DFT results

YCl2 (R3m) | r²SCAN+D4 (remark: the magnetic order is undecided) | maximum magnetic moment on an individual atom: 0.33 μB | magnetization: 0.15 T | lowest energy among non-FM spin configurations, referenced to FM: 0.0 meV per magnetic atom
HfTi3O8 (P-1) | a fit to the RPA's screening (on r²SCAN's bands) | range-separation parameter μ: 1.47 Å⁻¹
Nb3B2 (110) surface (P4/mbm) | DFT-r2SCAN | work function φ: 3.6 eV; vs experiment: Nb3B2 (P4/mbm): work function = 3.3 eV (thermionic emission)
C6O3N6 (P21), (10-1) surface | r²SCAN+rVV10 | surface energy γ: 0.1 J/m^2
Ga2SbSe (P4/mmm) | r²SCAN+rVV10 | formation energy: -0.2 eV/atom
gamma′-Ni3Al (111) surface | RPBE | energy of oxygen adsorption with the revised Perdew–Burke–Ernzerhof (RPBE) functional: 0.00 eV | CO adsorption energy (RPBE): -1.82 eV | RPBE-calculated ΔE_ads(O) − ΔE_ads(CO): 1.82 eV
perovskite LaScO3 | r²SCAN+U, at the excited state's structure | energy depth of the 5d state of trivalent cerium below the conduction-band edge: 0.11 eV
YNiSi (Pnma), (101) surface | DFT-r2SCAN | molecular H2 adsorption energy (DFT, r2SCAN): -0.18 eV
In3AsSe6 (P-1) | r²SCAN+rVV10 | formation energy: -0.5 eV/atom
Hf11N12 (P-1), oxygen at an interstitial site | DFT-r2SCAN | binding energy of a single interstitial O atom: 0.98 eV | volume change on inserting one O atom: 9.1 Å^3 | change in the cell's net magnetic moment due to a single oxygen interstitial: 0.00 μB
Cu2ZnSiTeSe3 (1-11) surface (P1) | r²SCAN+rVV10 (remark: from the mean of two faces 0.8 eV apart; a learned potential puts a cut that couldn't be used 0.11 J/m² lower) | ionization potential (semilocal DFT): 5.67 eV | depth of the conduction band minimum below the vacuum level in semilocal DFT: 4.45 eV
Al4Si (I4/m), (110) surface | DFT-r2SCAN | surface energy γ: 0.9 J/m^2
La3Ga5SnO14 (P321) | HSE06 with spin-orbit coupling where it matters, over all directions | conduction-band effective mass: 0.42 m₀
Hg2Cd3SeS4 (I-4m2), indium atom occupying a mercury lattice site | a hydrogen-like model (on r²SCAN+rVV10's band mass) (remark: a hydrogen-like estimate) | depth of the donor charge transition level from the CBM: 0.01 eV | trap depth of the deepest defect level, relative to the nearest band edge: 0.01 eV
V2O3 (111) surface (Ibca) | r²SCAN+U (remark: with the H2O split) | H2O adsorption energy at a metal or metalloid cation site: -1.17 eV | adsorption energy difference (H2O minus NH3) at a metal or metalloid cation site: -0.05 eV
GaSiO3 (P-31m) | DFT-PBEsol | net magnetic moment μ: 0.0 μB per atom
PbMg24Ni7O32 (Pm-3m) | r²SCAN+U | cell volume per atom: 10 Å^3/atom
LaSI (Pbca) | a fit to the RPA's screening (on r²SCAN's bands) | range-separation parameter μ: 1.23 Å⁻¹
Zr2B (R-3m) | DFT-r2SCAN | net magnetic moment μ: 0.0 μB per atom
Pd3Pt4 (P63/m) | DFT-r2SCAN | formation energy: 0.0 eV/atom
RbPO3 (Pnma) | DFT-HSE06 | calculated smallest direct gap: 6.58 eV | calculated energy gap including spin-orbit interaction: 6.58 eV | density: 2.99 g/cm^3 | energy relative to competing phases: 9 meV atom⁻¹
NbNi2Ir (Cmcm) | DFT-r2SCAN | density: 12.81 g/cm^3 | energy relative to competing phases: -19 meV atom⁻¹ | crystal binding energy relative to isolated atoms: 6.13 eV/atom | electronic density of states at the Fermi level N(EF): 0.37 per eV per atom
Ti2SnO6 (P-31m) | DFT-HSE06 | calculated smallest direct gap: 4.00 eV
marcasite LiO2 | DFT-r2SCAN | elongation ratio of the Wulff shape: 1.634 | flatness of the equilibrium crystal habit: 1.48 | surface area fraction of the dominant form on the equilibrium crystal shape: 80 % | average surface energy γ_avg of the Wulff particle: 0.31 J/m^2 | formation energy of a 5-nanometer particle: -0.959 eV/atom | sphericity of the Wulff shape: 0.75
Gd2Ru3Al (R-3m) | DFT-r2SCAN | density: 9.80 g/cm^3 | energy relative to competing phases: -32 meV atom⁻¹ | crystal binding energy relative to isolated atoms: 5.53 eV/atom | electronic density of states at the Fermi level N(EF): 0.50 per eV per atom
Cu16Fe8GeSi7Se32 (C2) | DFT-r2SCAN | shear modulus of elasticity: 29 GPa | elastic modulus: 76 GPa
Cs2MgF4 (I4/mmm) | DFT-r2SCAN | cell volume per atom: 18 Å^3/atom
GaZr4N3 (P63/mmc) | r²SCAN+rVV10 | net magnetic moment μ: 0.0 μB per atom
CaSiO3 (P21/c) | r²SCAN+rVV10 | bulk modulus: 104 GPa; vs experiment: CaSiO3 (perovskite, Pm-3m): bulk modulus = 246 GPa (298 K, extrapolated to zero pressure (unquenchable phase), K0' fixed at 4, XRD compression)
RbBaTaS4 (Pnma), gap: HSE06, wavelength: 589, thickness: 500 | r²SCAN with independent particles and HSE06's gap | variation of the optical absorption onset with polarisation: 0.30 eV | absorption coefficient at 589 nm: 0.00 per μm | theoretical maximum solar cell efficiency for a film 500 nm thick: 1.4 % | independent-particle electronic dielectric constant: 4.68 | Abbe coefficient: 12.8
Zr4N3 (101) surface (C2/m) | DFT-r2SCAN | surface energy γ: 1.6 J/m^2
Y2MgGe2 (P4/mbm) | DFT-r2SCAN | net magnetic moment μ: 0.0 μB per atom